Crystal  Symmetry  Functional  Remark  Result
ScAgGe  P-62m, no. 189  HSE06 + spin-orbit coupling  -  ratio of a-axis electrical conductivity to relaxation time at 300 K without doping 17 ×10¹⁸ per Ω m s; ratio of a-axis electrical conductivity to relaxation time at 600 K without doping 19 ×10¹⁸ per Ω m s; ratio of a-axis electrical conductivity to relaxation time at 900 K without doping 23 ×10¹⁸ per Ω m s; undoped electrical conductivity over relaxation time along the c axis at 300 K 71 ×10¹⁸ per Ω m s; undoped electrical conductivity over relaxation time along the c axis at 600 K 77 ×10¹⁸ per Ω m s; undoped electrical conductivity over relaxation time along the c axis at 900 K 84 ×10¹⁸ per Ω m s
RuAl$_2$  I4/mmm, no. 139  r2SCAN + spin-orbit coupling  The undoped crystal's own electrons and holes change the coefficient by 10 μV/K or more up to 10¹⁹ per cm³ at 300 K, up to 10²⁰ at 600 K and up to 10²⁰ at 900 K, and the second set's often at heavier doping and lower temperature too. Those values hang on the overlap, and on giving electrons and holes the same relaxation time. HSE06 gives these bands a gap of 0.45 eV  intrinsic conductivity per unit relaxation time (σ/τ) at T = 300 K 6.8 ×10¹⁸ per Ω m s; intrinsic conductivity per unit relaxation time (σ/τ) at T = 600 K 15 ×10¹⁸ per Ω m s; intrinsic conductivity per unit relaxation time (σ/τ) at T = 900 K 26 ×10¹⁸ per Ω m s
In$_5$As$_3$S$_3$  Pmm2, no. 25  HSE06 + spin-orbit coupling  -  ratio of a-axis electrical conductivity to relaxation time at 600 K without doping 0.00042 ×10¹⁸ per Ω m s; ratio of a-axis electrical conductivity to relaxation time at 900 K without doping 0.016 ×10¹⁸ per Ω m s; undoped electrical conductivity over relaxation time along the b axis at 600 K 0.00015 ×10¹⁸ per Ω m s; undoped electrical conductivity over relaxation time along the b axis at 900 K 0.0058 ×10¹⁸ per Ω m s; undoped electrical conductivity over relaxation time along the c axis at 600 K 0.00021 ×10¹⁸ per Ω m s; undoped electrical conductivity over relaxation time along the c axis at 900 K 0.0082 ×10¹⁸ per Ω m s
Ca$_3$BN$_3$  P4/mmm, no. 123  HSE06 + spin-orbit coupling  -  intrinsic conductivity per unit relaxation time (σ/τ) at T = 900 K 0.0022 ×10¹⁸ per Ω m s